Calculated properties

When a 2D slab of ordered PtS0.5Te0.5 is calculated with PET-OMat-S (machine-learned potential), the lowest optical phonon at the zone centre (negative if imaginary) is 96.64 cm⁻¹.

When a 2D slab of In2STe2 is calculated with MACE-MPA-0 (machine-learned potential), the lowest optical phonon at the zone centre (negative if imaginary) is -36.19 cm⁻¹.

When Hg2MgSTe2 in Imm2 (+2% uniaxial strain along [100], other dimensions held) is calculated with PBEsol, the lowest optical phonon at the zone centre (negative if imaginary) is 17.25 cm⁻¹.

We ran r2SCAN on NaCuSe in #129 (uniaxial [110] strain of +2%) and found that its lowest optical phonon at the zone centre (negative if imaginary) is 41.70 cm⁻¹.